Ta2YLuO8 [C2], at the lattice parameters of ScYTa2O8; HSE03; calculated band gap 5.40 eV